PbCuScS3 (C2/m, monoclinic) / r2SCAN / static εr 34.2
SO3 (P2_1/c, monoclinic) / r2SCAN+D4 / static εr 5.1; vs experimental value: SO3 (phase not stated): static permittivity = 3.64 (292 K, at 357 MHz)
YCuTe2 (P3m1, trigonal) / r2SCAN / static εr 16.8
Na2SO4 (I-4, tetragonal) / r2SCAN / static εr 6.7; vs experimental value: Na2SO4 (Fddd): static permittivity = 7.9 (298 K)
Cd2At2IO9(IO3) (P21) / r2SCAN+D4 / static εr 14.8
AlTaO4 (P2/c, monoclinic) / r2SCAN / static εr 19.1
Cs6W2MoO12 (C2/c) / r2SCAN / static εr 7.8
SnO2 (C2/m, monoclinic) / r2SCAN+rVV10 / static εr 9.5; vs experimental value: SnO2 (cassiterite, P42/mnm): static permittivity = 14 (natural mineral grains)
Li2(BF4)F (I4_1/amd, tetragonal) / r2SCAN / static εr 5.3
MoSi2O7 (C2) / r2SCAN / static εr 4.2
CaRe2O8 (I-4, tetragonal) / r2SCAN / static εr 7.2
ScOF (Imma) / r2SCAN / static εr 9.5
beta-SeO2 / r2SCAN+rVV10 / static εr 10.1
KSn2F5 (P3) / r2SCAN / static εr 23.9
Tl2SnSb2Se6 (P-3, trigonal) / r2SCAN+rVV10 / static εr 20.7
LiLaS2 (P3m1, trigonal) / r2SCAN+rVV10 / static εr 12.5
CuScTe2 (P3m1) / r2SCAN / static εr 22.8
BeCN2 (Cmc2_1, orthorhombic) / HSE06 / static εr 8.8
stibioclaudetite (SbAsO3) / HSE06+D3 / static εr 9.3
NaN3 (C2/m) / r2SCAN / static εr 4.6; vs experimental value: NaN3 (R-3m): static permittivity = 6.4
Ca2AcAsO6 (R3, rhombohedral) / PBEsol / static εr 19.2
MgZrS2 (P6_3/mmc, hexagonal) / r2SCAN / static εr 16.3
RbTlWO4 (C2/m, monoclinic) / r2SCAN / static εr 11.6
CdBrF (P4/nmm, tetragonal) / r2SCAN+rVV10 / static εr 16.7